Calculated properties

compound; symmetry; system; functional; remark; density of states N(E) averaged over approximately EF ± 0.4 eV [states/eV per atom]
NbW2AlC2; No. 194; on the lattice of ZrW2AlC2; LDA; doubtful: the average over energy may be far from the value at the Fermi level itself, and can even change the other way; 0.538